## pair of neutral H and Fe atoms in vacuum, lowest-energy state found, separate α and β spatial orbitals
scalar-relativistic r²SCAN results
net number of unpaired spins (0.6 Å apart): 3
net number of unpaired spins (0.7 Å apart): 3
net number of unpaired spins (0.8 Å apart): 3
net number of unpaired spins (0.9 Å apart): 3
net number of unpaired spins (1 Å apart): 3
net number of unpaired spins (1.1 Å apart): 3

## pair of neutral Cl and Sb atoms in vacuum, lowest-energy state found, separate α and β spatial orbitals
scalar-relativistic Hartree-Fock results
remark: unlike r2SCAN's
net number of unpaired spins (0.4 Å apart): 2
net number of unpaired spins (0.45 Å apart): 4

## pair of neutral Ag and Sb atoms in vacuum, lowest-energy state found, separate α and β spatial orbitals
scalar-relativistic PBE0 results
remark: unlike r2SCAN's
net number of unpaired spins (0.5 Å apart): 2

## pair of neutral Ar and Zr atoms in vacuum, lowest-energy state found, separate α and β spatial orbitals
scalar-relativistic CCSD(T) results
remark: unlike r2SCAN's
net number of unpaired spins (2.4 Å apart): 2
net number of unpaired spins (2.6 Å apart): 2
net number of unpaired spins (2.8 Å apart): 2
net number of unpaired spins (3 Å apart): 2

## pair of neutral O and Mn atoms in vacuum, lowest-energy state found, separate α and β spatial orbitals
scalar-relativistic LDA results
remark: unlike r2SCAN's
net number of unpaired spins (0.4 Å apart): 1
net number of unpaired spins (1.2 Å apart): 1

## pair of neutral Y and Os atoms in vacuum, lowest-energy state found, separate α and β spatial orbitals
scalar-relativistic r²SCAN results
net number of unpaired spins (0.4 Å apart): 3
net number of unpaired spins (0.45 Å apart): 1
net number of unpaired spins (0.5 Å apart): 1
net number of unpaired spins (0.6 Å apart): 1
net number of unpaired spins (0.7 Å apart): 1
net number of unpaired spins (0.8 Å apart): 1

## pair of neutral Ti and La atoms in vacuum, lowest-energy state found, separate α and β spatial orbitals
scalar-relativistic Hartree-Fock results
remark: unlike r2SCAN's
net number of unpaired spins (0.45 Å apart): 1
net number of unpaired spins (1.3 Å apart): 5
net number of unpaired spins (1.4 Å apart): 5
net number of unpaired spins (1.5 Å apart): 5
net number of unpaired spins (1.6 Å apart): 5
net number of unpaired spins (2 Å apart): 7

## pair of neutral Ti and Mn atoms in vacuum, lowest-energy state found, separate α and β spatial orbitals
scalar-relativistic r²SCAN results
remark: spin-contaminated, so the true ground state's may differ
net number of unpaired spins (1.6 Å apart): 1
net number of unpaired spins (1.8 Å apart): 1